Calculated properties

1. BaSnSi3O9 [P-6c2], Cr on Sn's site, in the growth that favours it most: r²SCAN with HSE06 band edges formation energy in the +2 charge state with the Fermi level at the valence band maximum -0.78 eV, formation energy in the +1 charge state with the Fermi level at the valence band maximum -0.40 eV, formation energy in the 0 charge state with the Fermi level at the valence band maximum 0.82 eV
2. Mg2B2O5 [P-1], Ge on B's site, site 2i at 0.16 0.12 0.83, in the growth that favours it most: r²SCAN with HSE06 band edges (remark: further charges may be stable) formation energy in the +1 charge state with the Fermi level at the valence band maximum -1.10 eV
3. HfSnSi2O7 [C2, No. 5], substitutional niobium impurity at the hafnium site (NbHf), in the growth regime where the defect forms most readily: r²SCAN with HSE06 band edges formation energy in the +1 charge state with the Fermi level at the valence band maximum -1.54 eV, formation energy in the 0 charge state with the Fermi level at the valence band maximum 0.73 eV, formation energy in the -1 charge state with the Fermi level at the valence band maximum 3.68 eV, formation energy in the -2 charge state with the Fermi level at the valence band maximum 6.92 eV, formation energy in the -3 charge state with the Fermi level at the valence band maximum 10.29 eV
4. GeAs2O4 [P21/c, No. 14], arsenic interstitial (As_{i}), in the growth regime where the defect forms most readily: r²SCAN with HSE06 band edges (remark: further charges may be stable) formation energy in the +2 charge state with the Fermi level at the valence band maximum -0.19 eV
5. BaZrN2 [P4/nmm], interstitial Zr, in the growth that favours it most: r²SCAN with HSE06 band edges (remark: further charges may be stable) formation energy in the +3 charge state with the Fermi level at the valence band maximum -1.99 eV, formation energy in the +2 charge state with the Fermi level at the valence band maximum 0.04 eV, formation energy in the +1 charge state with the Fermi level at the valence band maximum 2.08 eV
6. zircon-type ScPO4 [I41/amd], C on O's site, in the growth that favours it most: r²SCAN with HSE06 band edges (remark: further charges may be stable) formation energy in the +2 charge state with the Fermi level at the valence band maximum 0.03 eV
7. Rh2O3(II)-type gallium(III) oxide, substitutional chromium impurity at the gallium site (CrGa), in the growth regime where the defect forms most readily: r²SCAN with HSE06 band edges formation energy in the +2 charge state with the Fermi level at the valence band maximum -3.02 eV, formation energy in the +1 charge state with the Fermi level at the valence band maximum -1.74 eV, formation energy in the 0 charge state with the Fermi level at the valence band maximum 0.17 eV
8. Bi4V2O11 [P-1], V on Bi's site, site 2i at 0.26 0.09 0.35, in the growth that favours it most: r²SCAN with HSE06 band edges (remark: further charges may be stable) formation energy in the +2 charge state with the Fermi level at the valence band maximum -2.93 eV, formation energy in the +1 charge state with the Fermi level at the valence band maximum -0.51 eV, formation energy in the 0 charge state with the Fermi level at the valence band maximum 2.32 eV
9. 1T-PtS2 [P-3m1], Mn on Pt's site, in the growth that favours it most: r²SCAN+rVV10 with HSE06 band edges formation energy in the 0 charge state with the Fermi level at the valence band maximum 0.38 eV, formation energy in the -1 charge state with the Fermi level at the valence band maximum 1.28 eV
10. Cu2MgTiS4 [I-42m], Al on Mg's site, in the growth that favours it most: r²SCAN with HSE06 band edges (remark: further charges may be stable) formation energy in the -1 charge state with the Fermi level at the valence band maximum 2.94 eV
11. UO3 [Pm-3m], Ta on U's site, in equilibrium with the phases into which the crystal would decompose: r²SCAN with HSE06 band edges (remark: The perfect crystal gains by a distortion that a defect or a carrier set off in another calculation, so it is probably unstable at 0 K, and these numbers are for the undistorted form) formation energy in the -1 charge state with the Fermi level at the valence band maximum 2.62 eV
12. Ga3AlO6 [P-1], interstitial Al, in the growth that favours it most: r²SCAN with HSE06 band edges formation energy in the +3 charge state with the Fermi level at the valence band maximum -5.41 eV, formation energy in the +2 charge state with the Fermi level at the valence band maximum -1.74 eV, formation energy in the +1 charge state with the Fermi level at the valence band maximum 1.62 eV
13. Ta2Pd3Se8 [Pbam], Mo on Ta's site, in the growth that favours it most: r²SCAN with HSE06 band edges (remark: further charges may be stable) formation energy in the -1 charge state with the Fermi level at the valence band maximum 2.01 eV
14. Ba4Ga2O7 [P21/c, No. 14], substitutional lanthanum impurity at the barium site (LaBa), 4e position (0.25, 0.21, 0.96), grown under conditions most conducive to this defect: r²SCAN with HSE06 band edges formation energy in the +1 charge state with the Fermi level at the valence band maximum -3.05 eV, formation energy in the -1 charge state with the Fermi level at the valence band maximum 5.21 eV
15. calcium tungstate (CaWO4) [I41/a, No. 88], substitutional niobium impurity at the tungsten site (NbW), in the growth regime where the defect forms most readily: r²SCAN with HSE06 band edges (remark: further charges may be stable) formation energy in the 0 charge state with the Fermi level at the valence band maximum 1.68 eV, formation energy in the -1 charge state with the Fermi level at the valence band maximum 3.15 eV
16. Hf3O3N2 [Cm, No. 8], substitutional carbon impurity at the oxygen site (CO), 2a site, fractional coordinates 0.17, 0, 0.87, growth limit where the defect forms most readily: r²SCAN with HSE06 band edges (remark: further charges may be stable) formation energy in the +3 charge state with the Fermi level at the valence band maximum -0.32 eV, formation energy in the +2 charge state with the Fermi level at the valence band maximum 0.67 eV, formation energy in the +1 charge state with the Fermi level at the valence band maximum 2.41 eV, formation energy in the 0 charge state with the Fermi level at the valence band maximum 4.62 eV, formation energy in the -1 charge state with the Fermi level at the valence band maximum 5.78 eV, formation energy in the -2 charge state with the Fermi level at the valence band maximum 7.25 eV
17. In2AlN3 [Cmc21], interstitial In, in equilibrium with the phases into which the crystal would decompose: r²SCAN with HSE06 band edges (remark: further charges may be stable) formation energy in the +3 charge state with the Fermi level at the valence band maximum 0.70 eV
18. orthorhombic CaTiO3 [Pnma], interstitial Ca, in the growth that favours it most: r²SCAN with HSE06 band edges (remark: By its imaginary polar vibration the perfect crystal would distort at 0 K, and these numbers are for the undistorted form) formation energy in the +1 charge state with the Fermi level at the valence band maximum 0.47 eV
19. Ba3AlF9 [Pnma, No. 62], substitutional silicon impurity at the aluminum site (SiAl), in the growth regime where the defect forms most readily: r²SCAN with HSE06 band edges formation energy in the +1 charge state with the Fermi level at the valence band maximum -5.22 eV, formation energy in the -1 charge state with the Fermi level at the valence band maximum 8.89 eV, formation energy in the -2 charge state with the Fermi level at the valence band maximum 16.53 eV, formation energy in the -3 charge state with the Fermi level at the valence band maximum 23.37 eV
20. NiAs-type barium oxide [P63/mmc, No. 194], substitutional sodium impurity at the barium site (NaBa), in the growth regime where the defect forms most readily: r²SCAN with HSE06 band edges formation energy in the -1 charge state with the Fermi level at the valence band maximum 1.74 eV
21. CdZnO2 [Pna21], Al on Zn's site, in the growth that favours it most: r²SCAN with HSE06 band edges (remark: further charges may be stable; Its formation energy is below zero at every Fermi level, so either the crystal takes up this defect in bulk, or a competing phase that would limit it isn't listed) formation energy in the 0 charge state with the Fermi level at the valence band maximum -0.48 eV
22. CaAlSiO4F [C2/c, No. 15], substitutional sulfur impurity at the fluorine site (SF), in the growth regime where the defect forms most readily: r²SCAN with HSE06 band edges (remark: further charges may be stable) formation energy in the +2 charge state with the Fermi level at the valence band maximum 0.99 eV
23. Sr4Zr3TiO12 [P-1, No. 2], substitutional aluminum impurity at the titanium site (AlTi), in the growth regime where the defect forms most readily: r²SCAN with HSE06 band edges (remark: further charges may be stable) formation energy in the 0 charge state with the Fermi level at the valence band maximum 1.32 eV
24. monoclinic WO3 [P21/c], Cl on O's site, site 4e at 0.22 0.04 0.51, in the growth that favours it most: r²SCAN with HSE06 band edges (remark: further charges may be stable) formation energy in the 0 charge state with the Fermi level at the valence band maximum 1.25 eV